DFT results

DD-r²SCAN predicts that a vacancy on the nitrogen sublattice (VN) in beta-silicon nitride (N site type: 3 × Si at mean 1.73 Å, spin polarization 0 μB at q = +1 and 1 μB at q = 0) (remark: such values missed their lab check) has a classical (Franck-Condon) emission energy for radiative electron capture at charge +1 of 2.41 eV, a vertical defect-to-conduction-band transition energy, initial charge 0 of 4.64 eV, a vertical luminescence energy for valence-band hole capture, initial defect charge 0 of 2.31 eV and an optical ionization energy (vertical) for hole detrapping from charge +1 of 4.54 eV. HISS predicts that interstitial Cu in monoclinic HfO2 (space group P21/c) (net spin 0 μB at charge +3 and 1 μB at charge +2) (remark: such values missed their lab check) has a classical (Franck-Condon) emission energy for radiative electron capture at charge +3 of 4.48 eV. DD-r²SCAN gives a vacancy of Si in Si2N2O (space group Cmc21) (net spin 1 μB at charge -1 and 0 μB at charge -2, in a metastable form at charge -2) (remark: one charge is never the lowest (negative U); such values missed their lab check) a classical (Franck-Condon) emission energy for radiative electron capture at charge -1 of 3.32 eV, a vertical defect-to-conduction-band transition energy, initial charge -2 of 5.73 eV, a vertical luminescence energy for valence-band hole capture, initial defect charge -2 of 2.31 eV and an optical ionization energy (vertical) for hole detrapping from charge -1 of 4.72 eV. DD-r²SCAN gives molybdenum at a substitutional site (MoC) in carbon (C) (space group Fd-3m) (net magnetization 0 μB (q = +2), 1 μB (q = +1)) (remark: such values missed their lab check) a classical (Franck-Condon) emission energy for radiative electron capture at charge +2 of 4.78 eV and an optical ionization energy (vertical) for hole detrapping from charge +2 of 0.81 eV. HSE gives iron replacing gallium (FeGa) in monoclinic gallium oxide (Ga site type: 6 × O at mean 2.00 Å, spin polarization 5 μB at q = 0 and 4 μB at q = -1) (remark: the host also self-traps holes; this level is far from its measurements; such energies were too low in their lab check) a vertical luminescence energy for valence-band hole capture, initial defect charge -1 of 2.79 eV. HISS gives iridium replacing silicon (IrSi) in 4H-silicon carbide (space group P63mc) (Si(h) site, total magnetization 1 μ_B (q = 0) and 2 μ_B (q = -1)) (remark: such values missed their lab check) a classical (Franck-Condon) emission energy for radiative electron capture at charge 0 of 0.77 eV, a vertical defect-to-conduction-band transition energy, initial charge -1 of 1.43 eV, a vertical luminescence energy for valence-band hole capture, initial defect charge -1 of 2.25 eV and an optical ionization energy (vertical) for hole detrapping from charge 0 of 2.91 eV. r²SCAN gives vanadium at a substitutional site in diamond cubic silicon (space group Fd-3m) (net magnetization 1 μB (q = 0), 2 μB (q = -1)) (remark: the spin is unsure; such energies were too low in their lab check) a classical (Franck-Condon) emission energy for radiative electron capture at charge 0 of 0.65 eV, a vertical defect-to-conduction-band transition energy, initial charge -1 of 0.71 eV, a vertical luminescence energy for valence-band hole capture, initial defect charge -1 of 0.07 eV and an optical ionization energy (vertical) for hole detrapping from charge 0 of 0.13 eV. DD-r²SCAN gives platinum in an interstitial position (Pt_i) in alpha-quartz silica (space group P3221) (net magnetization 1 μB (q = +1), 0 μB (q = 0)) (remark: such values missed their lab check) a classical (Franck-Condon) emission energy for radiative electron capture at charge +1 of 3.36 eV, a vertical defect-to-conduction-band transition energy, initial charge 0 of 6.95 eV, a vertical luminescence energy for valence-band hole capture, initial defect charge 0 of 3.63 eV and an optical ionization energy (vertical) for hole detrapping from charge +1 of 7.22 eV. HSE gives germanium replacing nitrogen (GeN) in w-aluminum nitride (net magnetization 3 μB (q = +2), 2 μB (q = +1)) (remark: such energies were too low in their lab check) a classical (Franck-Condon) emission energy for radiative electron capture at charge +2 of 3.05 eV, a vertical defect-to-conduction-band transition energy, initial charge +1 of 4.55 eV, a vertical luminescence energy for valence-band hole capture, initial defect charge +1 of 1.05 eV and an optical ionization energy (vertical) for hole detrapping from charge +2 of 2.54 eV. r²SCAN predicts that rhodium replacing aluminum (RhAl) in corundum (alumina) (net magnetization 2 μB (q = +2), 1 μB (q = +1)) (remark: such energies were too low in their lab check) has a classical (Franck-Condon) emission energy for radiative electron capture at charge +2 of 6.33 eV and an optical ionization energy (vertical) for hole detrapping from charge +2 of 0.82 eV. HISS predicts that a vacancy on the indium sublattice (VIn) in bixbyite indium oxide (space group Ia-3) (In site type: 6 × O at mean 2.19 Å, spin polarization 1 μB at q = 0 and 0 μB at q = -1) (remark: one charge is never the lowest (negative U); the host also self-traps holes; such values missed their lab check) has a vertical luminescence energy for valence-band hole capture, initial defect charge -1 of 1.01 eV. DD-r²SCAN gives platinum replacing hafnium (PtHf) in ordered Hf0.5Zr0.5O2 (space group Pc) (net magnetization 1 μB (q = -5), 0 μB (q = -6)) (remark: it has rearranged away from the named sites; one charge is never the lowest (negative U); an unsure charge correction; the host also self-traps holes; such values missed their lab check) a vertical luminescence energy for valence-band hole capture, initial defect charge -6 of 3.55 eV and an optical ionization energy (vertical) for hole detrapping from charge -5 of 5.72 eV. r²SCAN predicts that the vacancy-scandium pair (VN–ScGa) in α-gallium nitride (net spin moment: 0 μB for charge +3, 1 μB for charge +2, metastable defect configuration for charge +2) (remark: the pair isn't bound at some charges; one charge would lose its carrier to a band; such energies were too low in their lab check) has a classical (Franck-Condon) emission energy for radiative electron capture at charge +3 of 1.51 eV and an optical ionization energy (vertical) for hole detrapping from charge +3 of 0.86 eV. DD-r²SCAN predicts that a vacancy on the gallium sublattice (VGa) in IGZO (InGaZnO4) (space group P2/m) (cation-ordered cell, M = 0 μB at charge -1, M = 1 μB at charge -2, metastable structure in charge state -1) (remark: one charge is never the lowest (negative U); the same atoms are lower as another defect; a lower electronic state was found; such values missed their lab check) has a classical (Franck-Condon) emission energy for radiative electron capture at charge -1 of 3.05 eV and an optical ionization energy (vertical) for hole detrapping from charge -1 of 1.04 eV. HISS gives hydrogen in an interstitial position (H_i) in zinc blende Si0.5Ge0.5 (atomically ordered alloy, net magnetization 1 μB/cell (q = 0), 0 μB/cell (q = -1)) (remark: one charge is never the lowest (negative U); such values missed their lab check) a classical (Franck-Condon) emission energy for radiative electron capture at charge 0 of 0.69 eV, a vertical defect-to-conduction-band transition energy, initial charge -1 of 1.14 eV, a vertical luminescence energy for valence-band hole capture, initial defect charge -1 of 0.21 eV and an optical ionization energy (vertical) for hole detrapping from charge 0 of 0.66 eV. HISS predicts that titanium replacing gallium (TiGa) in zinc blende gallium arsenide (net magnetization 1 μB (q = 0), 2 μB (q = -1)) (remark: such values missed their lab check) has a classical (Franck-Condon) emission energy for radiative electron capture at charge 0 of 0.43 eV, a vertical defect-to-conduction-band transition energy, initial charge -1 of 0.65 eV, a vertical luminescence energy for valence-band hole capture, initial defect charge -1 of 1.07 eV and an optical ionization energy (vertical) for hole detrapping from charge 0 of 1.29 eV. r²SCAN gives Si on Zr's site in monoclinic ZrO2 (space group P21/c) (net spin 0 μB at charge 0 and 1 μB at charge -1, in a metastable form at charge 0) (remark: the host also self-traps holes; such energies were too low in their lab check) a vertical luminescence energy for valence-band hole capture, initial defect charge -1 of 1.89 eV.